DFT results

| compound | case | theory | remark | C_Q(¹¹⁵In) [MHz] | EFG asymmetry parameter η |
|---|---|---|---|---|---|
| InGaZnO<sub>4</sub> (amorphous, low density, 4.75 g/cm³) | In atom (with a share of the trapped electrons; neighbours O at 2.02, 2.03 and 2.12 Å; nearest metal Ga at 2.80 Å; 1.83 Å from the defect) at an O vacancy (charge 0; the missing O was bonded to 2 In and 1 Ga; nearest metals In at 1.7 Å, Ga at 1.7 Å, In at 1.8 Å, Zn at 3.4 Å and In at 3.8 Å) | HSE06 on r²SCAN geometries | such values missed their lab check, which had only other elements; a learned potential made the glass | -259 | 0.75 |